Computed values

[BEEF-vdW on rescaled rev-vdW-DF2 geometries] interstitial sulfur just below the iridium (111) surface, areal sulfur concentration 1.7 nm⁻², lowest-energy configuration with the atom 2.15–4.3 Å below the surface (remark: the same calculation in rev-vdW-DF2 missed its lab check on pure metals; a host atom moved far off its site): absorption energy (S taken from gaseous H2S minus H2, negative if exothermic) = 4.23 eV, energy relative to S on the surface = 6.34 eV
[r2SCAN+rVV10 on rescaled rev-vdW-DF2 geometries] interstitial hydrogen just below the ruthenium (0001) surface, areal hydrogen concentration 1.7 nm⁻², lowest-energy configuration with the atom 2.15–4.3 Å below the surface (remark: the same calculation in rev-vdW-DF2 missed its lab check on pure metals): absorption energy (H taken from gaseous ½ H2, negative if exothermic) = 0.34 eV, energy relative to H on the surface = 1.04 eV
[rev-vdW-DF2] interstitial hydrogen just below the molybdenum (110) surface, areal hydrogen concentration 1.8 nm⁻², lowest-energy configuration with the atom 2.15–4.3 Å below the surface (remark: this method missed its lab check on pure metals): absorption energy (H taken from gaseous ½ H2, negative if exothermic) = 0.62 eV, energy relative to H on the surface = 1.33 eV
[RPBE on rescaled rev-vdW-DF2 geometries] subsurface interstitial H under the Rh(110) surface, 1.6 H atoms/nm², most stable site 2.15 to 4.3 Å deep (remark: the same calculation in rev-vdW-DF2 missed its lab check on pure metals): absorption energy (H taken from gaseous ½ H2, negative if exothermic) = 0.42 eV, energy relative to H on the surface = 0.69 eV
[r2SCAN+rVV10 on rescaled rev-vdW-DF2 geometries] subsurface C interstitial at the Si-terminated CoSi2(111) surface, areal carbon concentration 2.0 nm⁻², lowest-energy configuration with the atom 2.58–5.16 Å below the surface (remark: the same calculation in rev-vdW-DF2 missed its lab check on pure metals; the thin clean slab is slightly more stable with its upper planes slid; a whole plane shifted sideways, so it may depend on the slab's size; metastable, as a structure with a displaced host atom lies lower): absorption energy (C taken from gaseous CH4 minus 2 H2, negative if exothermic) = 4.14 eV, energy relative to C on the surface = 0.67 eV
[r2SCAN+rVV10 on rescaled rev-vdW-DF2 geometries] subsurface interstitial B under the Cu(111) surface, 2.0 B atoms/nm², most stable site 2.15 to 4.3 Å deep (remark: the same calculation in rev-vdW-DF2 missed its lab check on pure metals): absorption energy (B taken from gaseous BH3 minus 3/2 H2, negative if exothermic) = 0.77 eV, energy relative to B on the surface = -0.19 eV
[BEEF-vdW on rescaled rev-vdW-DF2 geometries] O at a subsurface interstitial site of Si-terminated tetragonal MoSi2(112), areal oxygen concentration 1.2 nm⁻², lowest-energy configuration with the atom 2.15–4.3 Å below the surface (remark: the same calculation in rev-vdW-DF2 missed its lab check on pure metals): absorption energy (O taken from gaseous H2O minus H2, negative if exothermic) = 2.86 eV, energy relative to O on the surface = 3.71 eV
[RPBE on rescaled rev-vdW-DF2 geometries] interstitially dissolved Cl in the subsurface region of NiSi(010) terminated by Ni and Si, axes b < a < c, 1.7 Cl atoms/nm², most stable site 2.15 to 4.3 Å deep (remark: the same calculation in rev-vdW-DF2 missed its lab check on pure metals; a host atom moved far off its site; metastable, as a structure with a displaced host atom lies over 1 eV lower): absorption energy (Cl taken from gaseous HCl minus ½ H2, negative if exothermic) = 5.89 eV, energy relative to Cl on the surface = 6.87 eV
[BEEF-vdW on rescaled rev-vdW-DF2 geometries] interstitially dissolved C in the subsurface region of Al3Sc(111) terminated by Al and Sc, areal carbon concentration 1.1 nm⁻², lowest-energy configuration with the atom 2.15–4.3 Å below the surface (remark: the same calculation in rev-vdW-DF2 missed its lab check on pure metals; run without spin, though it may be magnetic): absorption energy (C taken from gaseous CH4 minus 2 H2, negative if exothermic) = 1.88 eV, energy relative to C on the surface = -0.07 eV
[RPBE on rescaled rev-vdW-DF2 geometries] subsurface interstitial N under the Si-terminated TaSi2(10-12) surface, 1.0 N atoms/nm², most stable site 2.15 to 4.3 Å deep (remark: the same calculation in rev-vdW-DF2 missed its lab check on pure metals): absorption energy (N taken from gaseous NH3 minus 3/2 H2, negative if exothermic) = 2.63 eV, energy relative to N on the surface = 2.73 eV
[rev-vdW-DF2] subsurface interstitial O under the ferromagnetic Ni(111) surface, areal oxygen concentration 2.1 nm⁻², lowest-energy configuration with the atom 2.15–4.3 Å below the surface (remark: this method missed its lab check on pure metals): absorption energy (O taken from gaseous H2O minus H2, negative if exothermic) = 2.74 eV, energy relative to O on the surface = 2.84 eV
[rev-vdW-DF2] subsurface interstitial F under the Al-terminated γ-TiAl(110) surface, indices of the four-atom cell, 1.5 F atoms/nm², most stable site up to 2.15 Å deep (remark: this method missed its lab check on pure metals): absorption energy (F taken from gaseous HF minus ½ H2, negative if exothermic) = 0.55 eV, energy relative to F on the surface = 2.12 eV